* magnesium- and molybdenum-codoped wurtzite GaN, with 12.5% and 4.17% of cation sites occupied, respectively, stress-free, one quasi-random Ga40Mg6Mo2N48 cell, lowest unconstrained path found for polarization reversal in 48 formula units: DFT (LDA) (remark: not checked against measurements) switching barrier 100.8 meV per formula unit
* non-crystalline In–Ga–Zn oxide with [In]:[Ga]:[Zn] = 5:1:3, O atom (bonded to 2 In, 1 Ga and 1 Zn; 2.79 Å from the defect) at an O vacancy with one H 3.8 Å away (charge -1; as H on metal; the missing O was bonded to 1 Ga and 2 Zn; the metals nearest to the vacant site are In at 1.6 Å, In at 1.8 Å, Zn at 1.9 Å, Zn at 3.5 Å and In at 3.6 Å): HSE06 on r²SCAN geometries (remark: such values missed their lab check; a learned potential made the glass; it may ionize in a larger cell; metals trap two of the electrons, and in HSE06 such forms are almost never as stable as charge +1) quadrupole coupling C_Q of ¹⁷O 3.57 MHz
* CO on GaAs(110) with every top Ga capped by one OH and every top As capped by one H, coverage 0.74 per nm², reacted: CHO2 (with OH from the surface, on Ga): HSE06-D3//r²SCAN+rVV10 (remark: not checked against measurements; the surface is metastable, as it has a lower form; other products may be lower) reactive adsorption energy from the gas (negative if exothermic) -1.12 eV
* non-crystalline In–Ga–Zn oxide with [In]:[Ga]:[Zn] = 3:2:1, O atom (neighbours Ga at 1.82 Å (which has 4 O), In at 2.09 Å (6 O), In at 2.14 Å (6 O)), defect-free, quenched sample 4: r²SCAN ΔSCF (remark: not checked against measurements; a learned potential made the glass) core-level O 1s binding-energy shift (relative to its element's mean in the defect-free film) -0.53 eV
* β-Si3N4 (P63/m), vanadium (V, which isn't a vacancy) on Si's site, charge -1, spin 1, about Cs symmetry, nucleus: N with 2 Si at 1.69 Å and 1 V at 1.94 Å, 1.94 Å from the atom with the most spin: hybrid DFT (HSE06) isotropic ¹⁴N hyperfine coupling a -4.62 MHz, axial ¹⁴N hyperfine coupling b (A∥ = a + 2b) 0.10 MHz, net spin on the atom (in its Voronoi cell) 0.028 electrons, net s spin on the atom (in its PAW sphere) -0.003 electrons, net p spin on the atom (in its PAW sphere) -0.002 electrons
* Cu_i near the a-SiO₂/a-InGaZnO₄ interface, 0.2 Å into the amorphous InGaZnO4 from interface 2, bonded to 4 O at charge +3, bonded to 2 O at charge +1: hybrid DFT (HSE06) (remark: one site in one model; this method missed its lab check) isotropic Cu-63 hyperfine coupling of the atom with the most spin (charge state +2) -267.9 MHz
* bare Cu(110), surface Cu atom (bonded to 7 Cu, and to N of the adsorbate; 0.1 Å above the adsorbate-free surface's top heavy atom; one of 4 alike) beside the adsorbed product of the step N2H4 → NH2* + NH2* (N2H4 dissociates at its N-N bond), coverage 0.93 per nm²: r²SCAN ΔSCF on r²SCAN+rVV10 geometries (remark: the product may have lower forms) core-level Cu 2p3/2 binding energy (from the Fermi level, calibrated to one measured line) 932.30 eV, core-level Cu 2p3/2 binding-energy shift (relative to the substrate's own line) -0.51 eV, initial-state part of the Cu 2p3/2 shift (relative to the substrate's own line) -0.44 eV, final-state (screening) part of the Cu 2p3/2 shift (relative to the substrate's own line) -0.07 eV
* Ru (P63/mmc), cleavage through a sheet of Ta on Ru sites in the (0001) plane, 3.95 Ta per nm² or 1 per 4 primitive cells of the plane, neutral cell, cut between atomic planes 2.13 Å apart: r²SCAN+rVV10 on r²SCAN geometries (remark: not checked against measurements) relaxed work of separation (both faces together) 6.49 J/m²
* 2H-aluminum nitride, carbon–hafnium defect pair (C_N–Hf_Al), in its lowest form at each charge: hybrid DFT (HSE06) (remark: not checked against measurements) transition level above valence band (0/-1) 5.57 eV, pressure coefficient of the transition level's height above the valence band (0/-1) 15 meV/GPa, pressure coefficient of the transition level's depth below the conduction band (0/-1) 29 meV/GPa
* amorphous In-Zn-O with In:Zn = 1:3, O atom (bonded to 1 In and 3 Zn; 2.92 Å from the defect) at an O vacancy (charge +2; the missing O was bonded to 1 In and 3 Zn; nearest metals Zn at 2.1 Å, Zn at 2.1 Å, In at 2.5 Å, Zn at 2.8 Å and In at 3.3 Å): LAK on r²SCAN geometries (remark: such values missed their lab check; a learned potential made the glass) quadrupole coupling C_Q of ¹⁷O -2.61 MHz
* an extra Ar atom in amorphous TaN, mean over cells, without zero-point energy: PBEsol on rescaled r²SCAN geometries (remark: not checked against measurements; a most stable site has a host atom moved to another place, and a lower one may have been missed; a learned potential made the glass) solution energy at the most stable site (per atom, from Ar gas) 3.33 eV
* Si–Ge bond cleavage in SiF₃-Ge(SiH₃)₃ (a cluster model of SiGe) by F⁻ in aqueous solution, 3 further explicit waters, etchant at 1 mol/L, an alternative to the lowest path found, associative path: ωB97M-V/SMD//B3LYP-D4 (remark: this method missed its lab check; rough, as a constrained structure stands in for a saddle; ωB97M-V's barriers for Ge and SiGe are far above those from measured etch rates) Gibbs energy barrier at 25 °C (largest rise from the reactants or any minimum reached first) 26.3 kJ/mol
* reaction MoBr* + H* → Mo* + HBr* on Si-terminated hexagonal MoSi2(10-11): RPBE//rev-vdW-DF2 (remark: this method puts whole depositions too far uphill) reaction energy (each species adsorbed separately) 2.28 eV
* amorphous In-Zn-O with In:Zn = 1:1, O atom (of those within 4 Å) whose 1s level changes most at an O vacancy (charge 0): LAK on r²SCAN geometries (remark: such values missed their lab check; a learned potential made the glass; some sites may ionize in a larger cell; some sites aren't minima in HSE06; some sites include a lasting rearrangement of the glass) size of the quadrupole coupling C_Q of ¹⁷O (mean over 25 sites) 2.35 MHz, size of the quadrupole coupling C_Q of ¹⁷O (lowest of 25 sites) 1.08 MHz, size of the quadrupole coupling C_Q of ¹⁷O (highest of 25 sites) 4.80 MHz, scatter (1σ) of the size of the quadrupole coupling C_Q of ¹⁷O (over 25 sites) 0.78 MHz, size of the quadrupole coupling C_Q of ¹⁷O (mean over the 10 sites where it's bonded to 2 In and 2 Zn) 2.46 MHz, size of the quadrupole coupling C_Q of ¹⁷O (mean over the 3 sites where it's bonded to 3 In and 1 Zn) 1.57 MHz
* glassy InGaZnO₄, O atom (of those within 4 Å) whose 1s level changes most at an O vacancy (charge +2): HSE06 on r²SCAN geometries (remark: such values missed their lab check; a learned potential made the glass; some sites include a lasting rearrangement of the glass) size of the quadrupole coupling C_Q of ¹⁷O (mean over the 11 sites where it's bonded to 1 In, 1 Ga and 2 Zn) 2.62 MHz
* wurtzite gallium nitride (No. 186), magnesium–manganese defect pair (Mg_Ga–Mn_Ga), charge +1, spin 1, about Cs symmetry, nucleus: Ga with 4 N at 1.93 to 2.02 Å, 3.2 Å from the atom with the most spin, mean of 2 alike: DD-PBE0 on HSE06 geometries (remark: the isotropic part lacks core polarization) isotropic ⁶⁹Ga hyperfine coupling a 25.1 MHz, axial ⁶⁹Ga hyperfine coupling b (A∥ = a + 2b) 2.24 MHz